First-principles data

Task: estimate the r2SCAN+rVV10 with HSE06 band edges result for a Ni3P (110) contact to Ag2BaS2 (10-11), lattice match 2 (remark: this method failed a lab check: a barrier's change between two metals on one substrate).
Answer: electron barrier 0.509 eV and hole barrier 1.48 eV

Task: estimate the r2SCAN+rVV10 with HSE06 band edges result for a Th (111) contact to 4H SiC (0001)B, lattice match 2 (remark: this method failed a lab check: a barrier's change between two metals on one substrate).
Answer: electron barrier 1.01 eV and hole barrier 2.13 eV

Q: What does r2SCAN+rVV10 with HSE06 band edges give for Os (0001) on a SnO2 (101) (rutile type) substrate?
A: The electron barrier is 0.366 eV.

Q: What does r2SCAN+rVV10 with HSE06 band edges give for a HoAs (100) contact to Na2PtO2 (001) (remark: this method failed a lab check: a barrier's change between two metals on one substrate; 4f levels left out)?
A: The electron barrier is 1.58 eV and the hole barrier is 1.60 eV.

Q: What does r2SCAN+rVV10 with HSE06 band edges give for a K (100) contact to YTaO4 (001) (remark: this method failed a lab check: a barrier's change between two metals on one substrate)?
A: The electron barrier is 0.327 eV and the hole barrier is 5.31 eV.

Task: estimate the r2SCAN+rVV10 with HSE06 band edges result for a Pt (111) contact to BiGaO3 (010) (remark: this method failed a lab check: a barrier's change between two metals on one substrate).
Answer: electron barrier 1.77 eV and hole barrier 1.17 eV

Q: What does r2SCAN+rVV10 with HSE06 band edges give for an Al (110) contact to InGaO3 (11-20) (remark: this method failed a lab check: a barrier's change between two metals on one substrate)?
A: The electron barrier is -0.179 eV and the hole barrier is 3.48 eV.

Q: What does r2SCAN+rVV10 with HSE06 band edges give for an Ag (100) contact to LaN (100) (remark: this method failed a lab check: a barrier's change between two metals on one substrate)?
A: The electron barrier is -0.313 eV and the hole barrier is 0.955 eV.

Q: What does r2SCAN+rVV10 with HSE06 band edges give for an Au (111) contact to Li2O (111) (remark: this method failed a lab check: a barrier's change between two metals on one substrate)?
A: The electron barrier is 5.27 eV and the hole barrier is 1.40 eV.

Q: What does r2SCAN+rVV10 with HSE06 band edges give for Fm-3m Pd(100) on I4/mmm Sr2TiO4(001) (remark: this method failed a lab check: a barrier's change between two metals on one substrate)?
A: The electron barrier is 0.845 eV and the hole barrier is 2.69 eV.

Q: What does r2SCAN+rVV10 with HSE06 band edges give for a Re (0001) contact to SiO2 (101) (P41212) (remark: this method failed a lab check: a barrier's change between two metals on one substrate)?
A: The electron barrier is 2.90 eV and the hole barrier is 4.66 eV.

Q: What does r2SCAN+rVV10 with HSE06 band edges give for P63/mmc ZrNi3(10-11) on I4/mmm Ca4Sb2O(001) (remark: this method failed a lab check: a barrier's change between two metals on one substrate)?
A: The electron barrier is 0.395 eV and the hole barrier is 0.969 eV.

Q: What does r2SCAN+rVV10 with HSE06 band edges give for a Zr (10-10) contact to CaCN2 (01-12) (remark: this method failed a lab check: a barrier's change between two metals on one substrate)?
A: The electron barrier is 1.56 eV and the hole barrier is 3.29 eV.

Task: estimate the r2SCAN+rVV10 with HSE06 band edges result for a RuB2 (001) contact to orthorhombic BiVO4 (010) (remark: this method failed a lab check: a barrier's change between two metals on one substrate).
Answer: electron barrier 1.03 eV and hole barrier 2.52 eV

Q: What does r2SCAN+rVV10 with HSE06 band edges give for a PtSe2 (0001) contact to cubic BN (110) (remark: this method failed a lab check: a barrier's change between two metals on one substrate)?
A: The electron barrier is 2.67 eV and the hole barrier is 3.12 eV.

Q: What does r2SCAN+rVV10 with HSE06 band edges give for Ru(0001) on HfO2(001) (baddeleyite structure)?
A: The electron barrier is 1.95 eV.